amorphous Ti$_{38}$B$_{25}$N$_{37}$ with one added Y atom (starting positions at the largest voids, after relaxation, mean over sites) was studied in r2SCAN meta-GGA (remark: a learned potential made the glass), where its Bader charge of Y (at the easiest hop's saddle) equals 1.88 e, its Bader volume of Y (at the easiest hop's saddle) equals 13.4 Å³, its magnetic moment of Y (at the easiest hop's saddle) equals 0 μB and its distance from Y to its nearest atom (at the easiest hop's saddle) equals 2.20 Å.

Within r2SCAN+rVV10, one Y atom on free-standing monolayer 1H-MoTe2 with O in place of one Te of the upper face (where it lands from above) is found to have a Bader charge of Y of 1.74 e, a Hirshfeld moment of Y of 0.08 μB, a net spin moment of 1 μB, a shortest Y-O distance of 2.04 Å, a shortest Y-Te distance of 2.92 Å and a shortest Y-Mo distance of 2.93 Å.